DFT results

With r²SCAN shifted to the HSE06 gap, we obtain for Na3PuS4 (space group P2/c) a long-wavelength refractive index of 2.69, a high-frequency dielectric constant ε∞ of 7.24, an optical constant n at 589 nm of 2.66, a double refraction at long wavelengths of 0.412, a birefringence at 589 nm of 0.401 and an absorption threshold for vertical transitions at α = 1 μm⁻¹ of 0.98 eV. Calculations on C15H11FO (space group P-1, no. 2) with r²SCAN+rVV10 shifted to the HSE06 gap yield a long-wavelength refractive index of 1.88, a high-frequency dielectric constant ε∞ of 3.53, an optical constant n at 589 nm of 1.99, a double refraction at long wavelengths of 0.613, a birefringence at 589 nm of 0.797 and an Abbe no. of 8.9. With r²SCAN shifted to the HSE06 gap, we obtain for the cesium lithium zinc fluoride Cs2Li2ZnF6 (space group R-3m, no. 166) a long-wavelength refractive index of 1.48, a high-frequency dielectric constant ε∞ of 2.19, an optical constant n at 589 nm of 1.49, a double refraction at long wavelengths of 0.011, a birefringence at 589 nm of 0.012 and an Abbe no. of 90. Calculations on the rubidium molybdenum selenide Rb2MoSe4 (space group Pnma, no. 62) with r²SCAN+rVV10 shifted to the HSE06 gap yield a long-wavelength refractive index of 2.55, a high-frequency dielectric constant ε∞ of 6.52, an optical constant n at 589 nm of 3.68, a double refraction at long wavelengths of 0.086, a birefringence at 589 nm of 0.447 and an absorption threshold for vertical transitions at α = 1 μm⁻¹ of 1.78 eV.